Relaxed structures from a DFT study of an adlayer of hfac on Al/Cu-terminated θ-CuAl2(101)

They can include metastable forms and reference structures, such as a clean host or a free molecule. Learned potentials proposed many of the starting structures, and made any amorphous part.

A slab (Al64C5Cu32F6HO2), relaxed in rev-vdW-DF2 with the first 40 atoms held:
110
Lattice="14.366 0 0 -5.9777 13.0633 0 0 0 25" pbc="T T F"
Al 4.841 0.175 6
Al 9.481 1.808 6
Al -0.245 3.441 6
Al 4.395 5.074 6
Al 9.035 6.707 6
Al -0.691 8.339 6
Al 3.949 9.972 6
Al 8.589 11.605 6
Cu 0.677 1.055 6.348
Cu 5.317 2.688 6.348
Cu 9.958 4.321 6.348
Cu 0.232 5.954 6.348
Cu 4.872 7.587 6.348
Cu 9.512 9.22 6.348
Cu -0.214 10.852 6.348
Cu 4.426 12.485 6.348
Al 12.49 0.901 6.696
Al 2.764 2.534 6.696
Al 7.404 4.167 6.696
Al -2.322 5.8 6.696
Al 2.318 7.433 6.696
Al 6.958 9.066 6.696
Al -2.768 10.699 6.696
Al 1.872 12.332 6.696
Al 7.045 1.556 7.896
Al 11.685 3.189 7.896
Al 1.959 4.822 7.896
Al 6.599 6.455 7.896
Al -3.127 8.088 7.896
Al 1.513 9.721 7.896
Al 6.153 11.353 7.896
Al -3.573 12.986 7.896
Cu 4.492 1.402 8.244
Cu 9.132 3.035 8.244
Cu -0.594 4.668 8.244
Cu 4.046 6.301 8.244
Cu 8.686 7.934 8.244
Cu -1.04 9.567 8.244
Cu 3.6 11.2 8.244
Cu 8.24 12.833 8.244
Al 10.002 0.65 8.598
Al 0.301 2.279 8.586
Al 4.923 3.917 8.584
Al 9.594 5.561 8.589
Al -0.162 7.179 8.585
Al 4.479 8.826 8.617
Al 9.155 10.449 8.578
Al -0.539 12.081 8.63
Al 12.457 0.869 9.722
Al 7.371 4.176 9.692
Al 2.279 7.331 9.709
Al 6.939 9.049 9.739
Al 2.736 2.466 9.768
Al -2.339 5.761 9.778
Al -2.787 10.629 9.799
Al 1.884 12.315 9.846
Cu 3.575 0.071 10.084
Cu 3.183 4.975 10.137
Cu 7.817 6.665 10.139
Cu 7.37 11.529 10.115
Cu -1.477 3.361 10.153
Cu -1.861 8.295 10.21
Cu 2.678 9.911 10.16
Cu 8.278 1.705 10.251
Al 5.67 1.718 10.4
Al 4.855 11.395 10.436
Al 0.648 4.724 10.501
Al 5.225 6.516 10.524
Al 9.922 8.052 10.487
Al -4.946 12.962 10.489
Al 10.331 3.157 10.553
Al 0.232 9.664 10.725
Al -0.182 7.033 11.603
Al 8.995 10.358 11.649
Al 10.033 0.56 11.731
Al 0.205 2.207 11.682
Al 4.897 3.948 11.728
Al 9.48 5.499 11.699
Al 4.48 8.803 11.76
Al -0.914 12.406 11.841
Cu 12.064 1.993 12.043
Cu 2.376 3.537 12.031
Cu 6.923 5.405 12.03
Cu -2.76 6.872 12.047
Cu 2.049 8.311 11.955
Cu 6.516 10.224 12.043
Cu -3.328 11.772 12.026
Cu 6.951 0.886 12.252
Al 7.757 3.197 12.253
Al 7.056 7.866 12.338
O -0.113 10.79 12.265
Al 6.712 12.72 12.304
Al 2.713 1.164 12.374
Al 12.038 4.492 12.371
Al 2.318 5.973 12.379
Al -2.935 9.355 12.409
Al 2.764 10.947 12.378
O 3.219 12.637 13.188
C 0.92 11.078 13.289
C 0.851 12.533 13.716
C 8.079 0.187 13.793
F 0.597 8.891 14.256
C 0.604 10.228 14.508
H 0.119 12.807 14.488
F 9.409 1.91 14.751
C 8.453 0.977 15.018
F -0.616 10.51 15.052
F 7.378 1.619 15.535
F 1.535 10.452 15.469
F 8.959 0.177 15.992

A slab (Al64C5Cu32F6HO2), relaxed in rev-vdW-DF2 with the first 40 atoms held:
110
Lattice="14.366 0 0 -5.9777 13.0633 0 0 0 25" pbc="T T F"
Al 4.841 0.175 6
Al 9.481 1.808 6
Al -0.245 3.441 6
Al 4.395 5.074 6
Al 9.035 6.707 6
Al -0.691 8.339 6
Al 3.949 9.972 6
Al 8.589 11.605 6
Cu 0.677 1.055 6.348
Cu 5.317 2.688 6.348
Cu 9.958 4.321 6.348
Cu 0.232 5.954 6.348
Cu 4.872 7.587 6.348
Cu 9.512 9.22 6.348
Cu -0.214 10.852 6.348
Cu 4.426 12.485 6.348
Al 12.49 0.901 6.696
Al 2.764 2.534 6.696
Al 7.404 4.167 6.696
Al -2.322 5.8 6.696
Al 2.318 7.433 6.696
Al 6.958 9.066 6.696
Al -2.768 10.699 6.696
Al 1.872 12.332 6.696
Al 7.045 1.556 7.896
Al 11.685 3.189 7.896
Al 1.959 4.822 7.896
Al 6.599 6.455 7.896
Al -3.127 8.088 7.896
Al 1.513 9.721 7.896
Al 6.153 11.353 7.896
Al -3.573 12.986 7.896
Cu 4.492 1.402 8.244
Cu 9.132 3.035 8.244
Cu -0.594 4.668 8.244
Cu 4.046 6.301 8.244
Cu 8.686 7.934 8.244
Cu -1.04 9.567 8.244
Cu 3.6 11.2 8.244
Cu 8.24 12.833 8.244
Al 10.01 0.639 8.585
Al 0.3 2.278 8.593
Al 4.95 3.913 8.578
Al 9.595 5.542 8.594
Al -0.144 7.197 8.583
Al 4.503 8.811 8.587
Al 9.137 10.432 8.61
Al -0.575 12.085 8.582
Al 12.463 0.81 9.712
Al 2.749 2.496 9.746
Al -2.329 5.798 9.745
Al 2.293 7.398 9.747
Al -2.789 10.697 9.715
Al 7.377 4.11 9.768
Al 6.934 9.005 9.762
Al 1.848 12.273 9.773
Cu 3.64 0.116 10.134
Cu 3.188 5.003 10.141
Cu 7.388 11.511 10.149
Cu 8.255 1.716 10.153
Cu -1.452 3.361 10.176
Cu 7.829 6.632 10.151
Cu -1.9 8.318 10.201
Cu 2.742 9.895 10.151
Al 5.708 1.536 10.516
Al 10.345 3.101 10.533
Al 0.629 4.806 10.527
Al 5.273 6.428 10.509
Al 9.931 8.098 10.528
Al 0.186 9.728 10.522
Al 4.839 11.294 10.508
Al -4.901 12.978 10.492
Al 9.531 5.471 11.572
Al -0.165 7.143 11.611
Al 9.931 0.526 11.659
Al 0.246 2.221 11.655
Al 4.873 3.858 11.666
Al 4.433 8.736 11.669
Al 9.115 10.405 11.687
Al -0.698 12.026 11.715
Cu 12.057 1.875 11.934
Cu 7.401 0.344 12.042
Cu 2.353 3.63 12.015
Cu 6.988 5.24 12.028
Cu -2.729 6.855 12.004
Cu 1.912 8.533 12.038
Cu 6.56 10.118 12.035
Cu -3.215 11.85 12.004
Al 12.119 4.484 12.278
Al 2.379 6.155 12.336
Al 2.783 1.256 12.35
Al 7.381 2.848 12.37
Al 6.959 7.735 12.361
Al -2.467 9.597 12.372
Al 1.873 11.028 12.372
Al 6.517 12.599 12.358
O -1.627 4.437 13.925
O -2.223 8.794 13.905
C -2.46 7.397 13.969
F 9.554 7.884 14.191
C -1.051 5.396 14.661
C -1.343 6.717 14.679
C 10.602 7.194 14.747
F 10.226 5.886 14.803
F 0.916 4.067 14.861
H -0.742 7.364 15.322
C 0.025 4.827 15.566
F 10.694 7.631 16.027
F 0.736 5.781 16.206
F -0.513 4.012 16.506

A slab (Al64C5Cu32F6HO2), relaxed in rev-vdW-DF2 with the first 40 atoms held:
110
Lattice="14.366 0 0 -5.9777 13.0633 0 0 0 25" pbc="T T F"
Al 4.841 0.175 6
Al 9.481 1.808 6
Al -0.245 3.441 6
Al 4.395 5.074 6
Al 9.035 6.707 6
Al -0.691 8.339 6
Al 3.949 9.972 6
Al 8.589 11.605 6
Cu 0.677 1.055 6.348
Cu 5.317 2.688 6.348
Cu 9.958 4.321 6.348
Cu 0.232 5.954 6.348
Cu 4.872 7.587 6.348
Cu 9.512 9.22 6.348
Cu -0.214 10.852 6.348
Cu 4.426 12.485 6.348
Al 12.49 0.901 6.696
Al 2.764 2.534 6.696
Al 7.404 4.167 6.696
Al -2.322 5.8 6.696
Al 2.318 7.433 6.696
Al 6.958 9.066 6.696
Al -2.768 10.699 6.696
Al 1.872 12.332 6.696
Al 7.045 1.556 7.896
Al 11.685 3.189 7.896
Al 1.959 4.822 7.896
Al 6.599 6.455 7.896
Al -3.127 8.088 7.896
Al 1.513 9.721 7.896
Al 6.153 11.353 7.896
Al -3.573 12.986 7.896
Cu 4.492 1.402 8.244
Cu 9.132 3.035 8.244
Cu -0.594 4.668 8.244
Cu 4.046 6.301 8.244
Cu 8.686 7.934 8.244
Cu -1.04 9.567 8.244
Cu 3.6 11.2 8.244
Cu 8.24 12.833 8.244
Al 10.025 0.636 8.588
Al 0.32 2.284 8.577
Al 4.967 3.902 8.597
Al 9.535 5.565 8.6
Al -0.131 7.18 8.582
Al 4.51 8.806 8.586
Al 9.147 10.434 8.591
Al -0.574 12.077 8.587
Al 12.47 0.896 9.738
Al -2.357 5.765 9.722
Al 2.744 2.487 9.76
Al 7.389 4.097 9.81
Al 2.302 7.356 9.779
Al 6.905 9.034 9.802
Al -2.792 10.655 9.758
Al 1.864 12.245 9.763
Cu 3.628 0.087 10.143
Cu 8.28 1.688 10.116
Cu -1.449 3.378 10.137
Cu -1.927 8.264 10.134
Cu 2.759 9.861 10.149
Cu 7.412 11.58 10.093
Cu 3.217 5.004 10.181
Cu 7.77 6.698 10.295
Al 5.755 1.44 10.464
Al 10.365 3.15 10.494
Al 0.638 4.78 10.492
Al 9.884 8.11 10.506
Al 0.156 9.681 10.482
Al 4.848 11.465 10.471
Al -4.893 12.986 10.509
Al 5.329 6.321 10.699
Al 9.574 5.49 11.54
Al 4.892 3.707 11.588
Al -0.267 7.085 11.637
Al 9.965 0.643 11.712
Al 0.227 2.219 11.675
Al 9.049 10.471 11.729
Al -0.684 11.986 11.662
Al 4.379 9.077 11.838
Cu 7.455 0.248 12.021
Cu 12.066 2.046 12.035
Cu 2.341 3.605 12.037
Cu -2.755 6.909 12.017
Cu 1.798 8.489 11.991
Cu 6.54 10.354 11.963
Cu -3.196 11.794 12.04
Cu 7.077 5.031 12.096
Al 12.088 4.539 12.327
O 4.853 7.316 12.288
Al 6.652 12.78 12.334
Al 2.781 1.229 12.359
Al 7.412 2.662 12.359
Al 2.192 6.082 12.385
Al -2.748 9.41 12.351
Al 1.793 10.944 12.352
Al 7.592 8.218 12.549
C 5.868 7.375 13.36
C 6.451 6.08 13.839
O 8.531 7.26 13.847
F 4.461 9.169 14.133
C 7.793 6.237 14.22
H 5.845 5.344 14.377
C 5.176 8.022 14.539
F 9.688 4.924 14.862
F 4.24 7.244 15.143
C 8.452 5.323 15.245
F 7.716 4.213 15.489
F 6.038 8.425 15.484
F 8.589 5.99 16.416

A slab (Al64C10Cu32F12H2O4), relaxed in rev-vdW-DF2 with the first 40 atoms held:
124
Lattice="14.366 0 0 -5.9777 13.0633 0 0 0 25" pbc="T T F"
Al 4.841 0.175 6
Al 9.481 1.808 6
Al -0.245 3.441 6
Al 4.395 5.074 6
Al 9.035 6.707 6
Al -0.691 8.339 6
Al 3.949 9.972 6
Al 8.589 11.605 6
Cu 0.677 1.055 6.348
Cu 5.317 2.688 6.348
Cu 9.958 4.321 6.348
Cu 0.232 5.954 6.348
Cu 4.872 7.587 6.348
Cu 9.512 9.22 6.348
Cu -0.214 10.852 6.348
Cu 4.426 12.485 6.348
Al 12.49 0.901 6.696
Al 2.764 2.534 6.696
Al 7.404 4.167 6.696
Al -2.322 5.8 6.696
Al 2.318 7.433 6.696
Al 6.958 9.066 6.696
Al -2.768 10.699 6.696
Al 1.872 12.332 6.696
Al 7.045 1.556 7.896
Al 11.685 3.189 7.896
Al 1.959 4.822 7.896
Al 6.599 6.455 7.896
Al -3.127 8.088 7.896
Al 1.513 9.721 7.896
Al 6.153 11.353 7.896
Al -3.573 12.986 7.896
Cu 4.492 1.402 8.244
Cu 9.132 3.035 8.244
Cu -0.594 4.668 8.244
Cu 4.046 6.301 8.244
Cu 8.686 7.934 8.244
Cu -1.04 9.567 8.244
Cu 3.6 11.2 8.244
Cu 8.24 12.833 8.244
Al 10.011 0.632 8.585
Al 0.309 2.276 8.595
Al 4.939 3.904 8.58
Al 9.604 5.55 8.585
Al -0.12 7.189 8.582
Al 4.449 8.832 8.602
Al 9.145 10.431 8.62
Al -0.582 12.078 8.573
Al 12.462 0.813 9.703
Al 7.379 4.152 9.749
Al -2.325 5.811 9.733
Al 6.921 9.019 9.727
Al 2.758 2.466 9.751
Al 2.304 7.377 9.801
Al -2.778 10.666 9.764
Al 1.805 12.289 9.797
Cu 3.649 0.093 10.127
Cu 8.272 1.763 10.095
Cu 3.189 4.964 10.111
Cu 7.827 6.649 10.138
Cu 7.357 11.511 10.134
Cu -1.464 3.349 10.168
Cu -1.869 8.328 10.218
Cu 2.689 9.961 10.304
Al 5.717 1.673 10.466
Al 10.338 3.124 10.533
Al 0.66 4.706 10.482
Al 5.273 6.416 10.5
Al 9.943 8.098 10.526
Al 4.807 11.341 10.514
Al -4.936 12.959 10.473
Al 0.257 9.634 10.623
Al -0.158 7.011 11.521
Al 9.514 5.481 11.587
Al 4.482 8.742 11.568
Al 9.894 0.609 11.722
Al 0.206 2.185 11.666
Al 4.863 3.917 11.726
Al 9.081 10.37 11.691
Cu 12.037 1.878 11.931
Cu 7.383 0.523 11.956
Cu 2.366 3.532 12.01
Cu 6.983 5.294 12.028
Cu -2.731 6.856 12.005
Cu 6.555 10.141 12.019
Cu -3.293 11.81 11.964
Al -0.792 12.405 11.962
Cu 1.958 8.324 12.108
Al 12.123 4.502 12.252
Al 2.358 5.96 12.347
Al 6.993 7.777 12.34
Al 2.68 1.173 12.358
Al 7.468 2.947 12.358
Al -2.261 9.64 12.403
O -0.379 10.555 12.395
Al 6.529 12.615 12.36
Al 2.408 11.434 12.537
C 0.7 10.613 13.428
O 3.369 10.511 13.841
O -1.668 4.39 13.909
O -2.149 8.748 13.9
C 1.292 9.323 13.89
C -2.486 7.373 13.974
F 9.557 8.011 14.139
C 2.645 9.48 14.227
F -0.666 12.448 14.182
H 0.698 8.572 14.42
C 0.136 11.353 14.626
C -1.154 5.326 14.716
C 10.548 7.262 14.722
F 10.094 5.979 14.773
C -1.443 6.645 14.751
F 4.574 8.202 14.832
F 0.868 4.101 14.982
C 3.331 8.565 15.235
F -0.676 10.654 15.435
F 1.106 11.887 15.385
H -0.911 7.256 15.486
F 2.623 7.436 15.462
C -0.137 4.726 15.668
F 10.635 7.701 16.002
F 3.462 9.218 16.412
F -0.708 3.784 16.457
F 0.441 5.643 16.473

A slab (Al64C10Cu32F12H2O4), relaxed in rev-vdW-DF2 with the first 40 atoms held:
124
Lattice="14.366 0 0 -5.9777 13.0633 0 0 0 25" pbc="T T F"
Al 4.841 0.175 6
Al 9.481 1.808 6
Al -0.245 3.441 6
Al 4.395 5.074 6
Al 9.035 6.707 6
Al -0.691 8.339 6
Al 3.949 9.972 6
Al 8.589 11.605 6
Cu 0.677 1.055 6.348
Cu 5.317 2.688 6.348
Cu 9.958 4.321 6.348
Cu 0.232 5.954 6.348
Cu 4.872 7.587 6.348
Cu 9.512 9.22 6.348
Cu -0.214 10.852 6.348
Cu 4.426 12.485 6.348
Al 12.49 0.901 6.696
Al 2.764 2.534 6.696
Al 7.404 4.167 6.696
Al -2.322 5.8 6.696
Al 2.318 7.433 6.696
Al 6.958 9.066 6.696
Al -2.768 10.699 6.696
Al 1.872 12.332 6.696
Al 7.045 1.556 7.896
Al 11.685 3.189 7.896
Al 1.959 4.822 7.896
Al 6.599 6.455 7.896
Al -3.127 8.088 7.896
Al 1.513 9.721 7.896
Al 6.153 11.353 7.896
Al -3.573 12.986 7.896
Cu 4.492 1.402 8.244
Cu 9.132 3.035 8.244
Cu -0.594 4.668 8.244
Cu 4.046 6.301 8.244
Cu 8.686 7.934 8.244
Cu -1.04 9.567 8.244
Cu 3.6 11.2 8.244
Cu 8.24 12.833 8.244
Al 10.007 0.629 8.591
Al 0.303 2.279 8.59
Al 4.937 3.903 8.58
Al 9.585 5.556 8.584
Al -0.122 7.185 8.58
Al 4.459 8.829 8.614
Al 9.154 10.427 8.617
Al -0.58 12.08 8.571
Al 12.456 0.814 9.696
Al 2.758 2.461 9.746
Al -2.338 5.811 9.729
Al 6.927 9.029 9.732
Al 7.37 4.159 9.754
Al 2.301 7.368 9.803
Al -2.773 10.661 9.772
Al 1.802 12.274 9.794
Cu 3.652 0.091 10.114
Cu 8.27 1.762 10.103
Cu 3.192 4.968 10.111
Cu 7.791 6.665 10.149
Cu 7.376 11.517 10.124
Cu -1.478 3.344 10.167
Cu -1.867 8.328 10.219
Cu 2.712 9.918 10.285
Al 5.721 1.669 10.465
Al 10.32 3.129 10.541
Al 0.655 4.662 10.466
Al 9.941 8.09 10.517
Al 4.836 11.336 10.477
Al -4.912 12.947 10.475
Al 5.171 6.584 10.582
Al 0.276 9.601 10.623
Al -0.198 6.962 11.508
Al 9.486 5.493 11.59
Al 9.904 0.586 11.725
Al 0.197 2.155 11.67
Al 4.851 3.93 11.705
Al 9.124 10.374 11.674
Cu 12.024 1.881 11.928
Al -0.775 12.392 11.926
Cu 7.398 0.503 11.962
Cu 2.361 3.488 12.001
Cu 6.934 5.327 12.023
Cu -2.747 6.862 12.009
Al 4.405 9.03 11.972
Cu 6.622 10.182 12.021
Cu -3.254 11.806 11.974
Cu 1.893 8.218 12.108
Al 12.093 4.505 12.245
Al 2.292 5.876 12.346
Al 2.706 1.152 12.376
Al 7.436 2.961 12.351
Al 6.944 7.813 12.352
Al -2.21 9.646 12.423
O -0.336 10.575 12.423
Al 6.57 12.635 12.354
Al 2.467 11.353 12.461
C 0.782 10.586 13.422
O 3.506 10.074 13.513
C 1.249 9.24 13.839
O -1.73 4.372 13.908
O -2.101 8.741 13.912
C -2.486 7.377 13.979
C 2.635 9.106 13.984
F 9.575 8.086 14.122
F -0.455 12.456 14.309
H 0.594 8.56 14.391
C -1.216 5.292 14.734
C 10.537 7.307 14.714
F 4.447 7.722 14.711
C 0.294 11.33 14.659
F 10.044 6.038 14.76
C -1.477 6.617 14.773
F 0.797 4.061 15.026
C 3.236 8.23 15.067
F 2.429 7.197 15.386
F 1.344 11.769 15.385
H -0.949 7.209 15.526
F -0.501 10.623 15.485
C -0.231 4.661 15.7
F 10.624 7.743 15.995
F 3.432 8.967 16.185
F -0.827 3.693 16.436
F 0.317 5.55 16.555

A slab (Al64C10Cu32F12H2O4), relaxed in rev-vdW-DF2 with the first 40 atoms held:
124
Lattice="14.366 0 0 -5.9777 13.0633 0 0 0 25" pbc="T T F"
Al 4.841 0.175 6
Al 9.481 1.808 6
Al -0.245 3.441 6
Al 4.395 5.074 6
Al 9.035 6.707 6
Al -0.691 8.339 6
Al 3.949 9.972 6
Al 8.589 11.605 6
Cu 0.677 1.055 6.348
Cu 5.317 2.688 6.348
Cu 9.958 4.321 6.348
Cu 0.232 5.954 6.348
Cu 4.872 7.587 6.348
Cu 9.512 9.22 6.348
Cu -0.214 10.852 6.348
Cu 4.426 12.485 6.348
Al 12.49 0.901 6.696
Al 2.764 2.534 6.696
Al 7.404 4.167 6.696
Al -2.322 5.8 6.696
Al 2.318 7.433 6.696
Al 6.958 9.066 6.696
Al -2.768 10.699 6.696
Al 1.872 12.332 6.696
Al 7.045 1.556 7.896
Al 11.685 3.189 7.896
Al 1.959 4.822 7.896
Al 6.599 6.455 7.896
Al -3.127 8.088 7.896
Al 1.513 9.721 7.896
Al 6.153 11.353 7.896
Al -3.573 12.986 7.896
Cu 4.492 1.402 8.244
Cu 9.132 3.035 8.244
Cu -0.594 4.668 8.244
Cu 4.046 6.301 8.244
Cu 8.686 7.934 8.244
Cu -1.04 9.567 8.244
Cu 3.6 11.2 8.244
Cu 8.24 12.833 8.244
Al 9.973 0.646 8.592
Al 0.297 2.276 8.585
Al 4.913 3.917 8.573
Al 9.59 5.558 8.588
Al -0.169 7.2 8.58
Al 4.469 8.825 8.61
Al 9.165 10.438 8.615
Al -0.533 12.092 8.62
Al 12.449 0.831 9.672
Al 7.357 4.176 9.686
Al -2.331 5.809 9.746
Al 2.276 7.344 9.703
Al 6.928 9.043 9.739
Al 2.741 2.481 9.752
Al -2.746 10.688 9.771
Al 1.878 12.309 9.853
Cu 3.583 0.099 10.084
Cu 3.177 4.982 10.128
Cu 7.806 6.679 10.142
Cu 7.369 11.515 10.109
Cu 8.248 1.697 10.249
Cu -1.47 3.358 10.17
Cu 2.665 9.91 10.16
Cu -1.876 8.35 10.261
Al 5.65 1.717 10.411
Al 4.855 11.363 10.435
Al 0.643 4.745 10.515
Al 5.208 6.52 10.518
Al 9.917 8.086 10.509
Al -4.951 12.988 10.47
Al 10.32 3.099 10.567
Al 0.217 9.707 10.759
Al 9.468 5.462 11.594
Al -0.163 7.066 11.569
Al 10.019 0.532 11.693
Al 0.22 2.215 11.684
Al 4.881 3.952 11.748
Al 8.994 10.401 11.694
Al 4.463 8.797 11.767
Cu 12.069 1.889 11.933
Al -0.96 12.413 11.911
Cu 2.376 3.557 12.015
Cu 6.903 5.401 12.01
Cu -2.784 6.823 12.003
Cu 2.037 8.331 11.959
Cu 6.514 10.199 12.044
Cu -3.351 11.838 11.994
Cu 6.93 0.885 12.26
Al 7.714 3.196 12.255
Al 12.146 4.488 12.277
Al 7.012 7.845 12.342
O -0.114 10.807 12.331
Al 6.721 12.667 12.318
Al 2.725 1.201 12.385
Al 2.359 6.003 12.37
Al -2.842 9.509 12.406
Al 2.776 10.98 12.366
O 3.238 12.668 13.183
C 0.955 11.111 13.313
C 0.884 12.56 13.747
C 8.105 0.22 13.793
O -1.62 4.429 13.929
O -2.515 8.737 13.941
C -2.653 7.328 13.991
F 9.337 7.687 14.201
F 0.73 8.922 14.287
H 0.162 12.832 14.53
C 0.733 10.257 14.55
F 9.432 1.991 14.666
C -1.138 5.412 14.701
F 10.101 5.702 14.745
C -1.516 6.71 14.726
C 10.414 7.027 14.744
F 0.938 4.27 14.93
C 8.496 1.052 14.988
F -0.429 10.527 15.194
H -0.981 7.384 15.399
F 1.746 10.488 15.429
F 7.424 1.694 15.507
C -0.054 4.902 15.63
F 9.036 0.288 15.967
F 10.467 7.42 16.039
F 0.532 5.884 16.349
F -0.549 3.991 16.502

A slab (Al64C15Cu32F18H3O6), relaxed in rev-vdW-DF2 with the first 40 atoms held:
138
Lattice="14.366 0 0 -5.9777 13.0633 0 0 0 25" pbc="T T F"
Al 4.841 0.175 6
Al 9.481 1.808 6
Al -0.245 3.441 6
Al 4.395 5.074 6
Al 9.035 6.707 6
Al -0.691 8.339 6
Al 3.949 9.972 6
Al 8.589 11.605 6
Cu 0.677 1.055 6.348
Cu 5.317 2.688 6.348
Cu 9.958 4.321 6.348
Cu 0.232 5.954 6.348
Cu 4.872 7.587 6.348
Cu 9.512 9.22 6.348
Cu -0.214 10.852 6.348
Cu 4.426 12.485 6.348
Al 12.49 0.901 6.696
Al 2.764 2.534 6.696
Al 7.404 4.167 6.696
Al -2.322 5.8 6.696
Al 2.318 7.433 6.696
Al 6.958 9.066 6.696
Al -2.768 10.699 6.696
Al 1.872 12.332 6.696
Al 7.045 1.556 7.896
Al 11.685 3.189 7.896
Al 1.959 4.822 7.896
Al 6.599 6.455 7.896
Al -3.127 8.088 7.896
Al 1.513 9.721 7.896
Al 6.153 11.353 7.896
Al -3.573 12.986 7.896
Cu 4.492 1.402 8.244
Cu 9.132 3.035 8.244
Cu -0.594 4.668 8.244
Cu 4.046 6.301 8.244
Cu 8.686 7.934 8.244
Cu -1.04 9.567 8.244
Cu 3.6 11.2 8.244
Cu 8.24 12.833 8.244
Al 9.954 0.648 8.619
Al 0.311 2.287 8.582
Al 4.891 3.908 8.559
Al 9.608 5.532 8.603
Al -0.157 7.202 8.577
Al 4.513 8.797 8.593
Al 9.153 10.45 8.614
Al -0.563 12.079 8.587
Al 12.466 0.851 9.651
Al 7.324 4.064 9.683
Al 2.286 7.356 9.739
Al 6.954 9.097 9.749
Al -2.759 10.702 9.725
Al 2.746 2.485 9.765
Al -2.317 5.814 9.773
Al 1.839 12.264 9.801
Cu -1.485 3.377 10.132
Cu 3.147 4.973 10.147
Cu 7.84 6.677 10.073
Cu 2.736 9.862 10.092
Cu 3.666 0.147 10.152
Cu -1.912 8.302 10.221
Cu 7.406 11.568 10.225
Cu 8.201 1.754 10.284
Al 10.291 3.126 10.487
Al 0.53 4.87 10.535
Al 5.209 6.495 10.476
Al 9.872 8.176 10.548
Al 0.209 9.643 10.485
Al 4.856 11.298 10.482
Al -4.898 13.007 10.482
Al 5.768 1.433 10.697
Al 10.009 0.513 11.593
Al 9.451 5.538 11.601
Al 4.417 8.787 11.62
Al -0.638 11.912 11.597
Al 0.137 2.21 11.671
Cu 6.915 5.306 11.783
Al -0.236 7.188 11.772
Al 9.126 10.475 11.781
Cu 12.016 1.917 11.877
Al 4.704 4.133 11.914
Cu 2.187 3.619 11.984
Cu -2.844 6.927 12.008
Cu 1.929 8.448 11.986
Cu 6.513 10.179 12.024
Cu -3.178 11.857 11.973
Cu 7.515 0.14 12.119
Al 12.015 4.423 12.215
Al 7.082 7.745 12.188
O 5.276 2.382 12.305
Al 1.953 10.861 12.346
Al 2.644 1.243 12.365
Al 2.232 6.082 12.367
Al -2.627 9.527 12.389
Al 6.684 12.734 12.432
Al 8.019 3.278 12.477
C 6.311 2.474 13.356
O 8.98 2.421 13.813
O -1.982 4.93 13.838
C 6.922 1.202 13.866
C -2.339 6.312 13.912
O 7.359 8.151 13.855
C 6.975 9.527 13.935
F 4.88 4.292 14.036
O -1.885 9.355 13.994
O 7.398 12.578 14.048
C 8.266 1.402 14.232
H 6.34 0.471 14.44
C -1.17 7.089 14.407
F 4.729 8.787 14.395
C 5.637 3.158 14.52
F 9.767 5.684 14.453
C -1.065 8.449 14.498
C 8.111 10.316 14.487
C 8.211 11.673 14.572
C 10.84 6.433 14.871
H -0.396 6.49 14.896
C 5.751 9.595 14.85
F 0.454 10.258 14.879
F 5.239 10.845 14.947
F 10.258 0.345 14.987
F 1.337 0.422 14.963
F 10.404 7.711 14.995
H 8.878 9.719 14.988
F 4.711 2.419 15.166
C 8.958 0.542 15.285
F 6.488 3.644 15.419
C 0.026 9.061 15.37
C -5.063 12.283 15.446
F 2.386 12.4 15.428
F 1.108 8.262 15.501
F -3.978 11.485 15.56
F 11.144 5.99 16.112
F 6.026 9.171 16.103
F 8.899 1.177 16.478
F -0.458 9.306 16.611
F -5.537 12.514 16.694
